Simulation summary

Br-covered Si(100) at 10.2 Br atoms/nm², starting from the clean p(2×2) buckled-dimer surface, reaction 1/2 Br2(g) → Br(surface), surface area of 1.18 nm² per cell by r2SCAN+rVV10 (remark: this method missed its lab check on metals; a rebuilt layer, which a real surface needn't reach) => mean energy of reaction for building up this coverage from zero -1.93 eV, mean differential reaction energy over the coverage step from 8.5 per nm² to this coverage -1.48 eV
La-doped wurtzite GaN with La on 8.33% of cation sites, fully relaxed, one Ga44La4N48 SQS, uniform switching through the layered hexagonal (P6_3/mmc) structure by r2SCAN+rVV10 (remark: not checked against measurements) => polarisation switching barrier 435.3 meV per formula unit, relative energy of the reversed state (initial state = 0, dopants not redistributed) 1.2 meV per formula unit, switched charge density along c divided by two (Ps) 126.5 μC cm⁻²
addition reaction MoO2Cl2 + H2 → MoH(O)(OH)Cl2 in the gas phase by PBE0-D3(BJ)//ωB97X-D3(BJ) (remark: not checked against measurements) => ΔrH(298 K) 53.4 kJ/mol
P63mc ZnO containing 1.2×10²¹ cm⁻³ of S_O substitutional defects (2.78% of O sites), periodic dopants in charge state q = 0, undoped lattice parameters from r2SCAN, w/o SOC by HSE06 on r2SCAN geometries (remark: not checked against measurements) => rms electron–impurity matrix element times supercell volume at momentum transfer 0.60 Å⁻¹, 1.05 eV from the band edge 41 eV Å³
isolated neutral Be–Pt diatomic system, lowest-lying state found, taken as positive with the positive pole at Pt by scalar-relativistic r2SCAN => electric dipole moment μ(r = 0.45 Å) -2.73 D, electric dipole moment μ(r = 0.5 Å) -2.61 D, electric dipole moment μ(r = 0.6 Å) -2.53 D, electric dipole moment μ(r = 0.7 Å) -2.90 D, electric dipole moment μ(r = 0.8 Å) -3.90 D, electric dipole moment μ(r = 0.9 Å) -5.08 D
silicon nitride wet-etch step in which H2O cleaves the Si-N bond of the model cluster Si(NH2)3-N(SiH3)2 in aqueous solution, associative pathway in pure water, 3 extra explicit H2O by ωB97M-V/SMD//B3LYP-D4 (remark: this method missed its lab check) => electronic energy of the pre-reaction complex with respect to the separated reactants -36.1 kJ/mol, relative electronic energy of TS1 (Si–O bond forming, separated reactants = 0) 32.5 kJ/mol, electronic energy change from the separated reactants to the first intermediate (adduct) -64.2 kJ/mol, electronic energy ΔE of the second TS (transfer of H) measured from the separated reactants 4.3 kJ/mol, electronic energy of the addition intermediate Int2 relative to the separated-reactant asymptote 0.6 kJ/mol, electronic energy of the third saddle point (Si-N breaking) relative to the separated-reactant limit 13.8 kJ/mol
low-density non-crystalline InGaZnO4 (mass density 5.53 g/cm³), In atom (neighbours O at 2.06, 2.07, 2.10, 2.16 and 2.21 Å; nearest metal Ga at 2.99 Å; 2.66 Å from the defect) at an O vacancy (charge +1; the missing O was bonded to 2 In, 1 Ga and 1 Zn; nearest metals Zn at 1.7 Å, Ga at 1.9 Å, In at 2.3 Å, In at 2.7 Å and Zn at 3.8 Å) by LAK on r2SCAN geometries (remark: a learned potential made the glass; this form is never the stable one in HSE06) => s-projected atomic spin population (PAW sphere) -0.003 electrons, spin-up minus spin-down p occupancy of the atom's PAW sphere -0.003 electrons, d component of the site-projected spin magnetisation (PAW sphere) 0.004 electrons
amorphous Si3N4 with surface densities of 4.3 NH2 and 4.3 NH per nm², reaction Ru(tmm)(CO)3 → Ru(tmm)(CO)2* + CO (Ru(tmm)(CO)3 = tricarbonyl(trimethylenemethane)ruthenium) at a full inhibitor layer of dichlorodimethylsilane (bound by SiMe2Cl2 + H* → SiC2H6Cl* + HCl; 2.6 per nm²), less one molecule per cell,, A = 1.16 nm² per cell by ωB97M-V//r2SCAN+rVV10 (remark: not checked against measurements; its edge-sharing tetrahedra may be unusually reactive; one patch of a glass that a learned potential made; the slab has a lower form) => energy change of reaction from isolated reactants to adsorbed products 0.48 eV, overall reaction energy, separated reactants to separated products 0.57 eV